First-principles data

The band of the in-plane vibration of H bonded to three Mo (mixed with the up-and-down vibration of H bonded to three Mo; the lower in wavenumber of 2 such; one mode per cell) at the reacting site after the step Et* → CH2=CH2* + H* (earlier: Et is adsorbed alone) on Mo(110) (clean) (lateral cell size 1.1 nm²) was studied in rev-vdW-DF2 (remark: not checked against measurements; the product may have lower forms), where its IR band intensity per simulation cell (electric field along the surface normal) equals 0.2 km/mol.
The band of the Mo-Cl stretch of Cl bonded to Mo (mixed with the motion of the slab's own bonds; one mode per cell) at the reacting site after the step MoO2Cl2 → MoO2Cl* + Cl* on clean Si(100)-p(2×2) with buckled dimers (lateral cell size 1.2 nm²) was studied in r2SCAN+rVV10 (remark: not checked against measurements; the product may have lower forms; less sure, as it couples to atoms that were held), where its IR band intensity per simulation cell (electric field along the surface normal) equals 0.8 km/mol.
The band of the skeletal bend at CH bonded to two C and N (mixed with the rock of CH3 bonded to C; the 2nd highest in wavenumber of 3 such; one mode per cell) at the reacting site after the step SiH3(NiPr2) → SiH3* + NiPr2* on bare Ru(0001) (1.0 nm² cell) was studied in r2SCAN+rVV10 (remark: not checked against measurements; the product may have lower forms), where its IR band intensity per simulation cell (electric field along the surface normal) equals 0.0 km/mol.
Within PBEsol, the band of the C-H stretch of CH3 bonded to Mo (one mode per cell) at the reacting site after the step O-MoCl4* + AlMe3 → O-MoMeCl3* + AlMe2Cl (earlier: MoCl5 binds at O-H and loses Cl as HCl) on hydroxylated α-cristobalite SiO<sub>2</sub>(101) (single silanols, 4.9 OH/nm²) (lateral cell size 1.6 nm²) (remark: not checked against measurements; the product may have lower forms) is found to have an IR band intensity per simulation cell (electric field along the surface normal) of 0.8 km/mol.